Simulation summary

compound  space group  theory  calculated band gap [eV]
Al₃Hf₄Sc₂  P6₃/mcm, #193  PBEsol  0.00
CaCdHf2O6  R-3  HSE06  5.26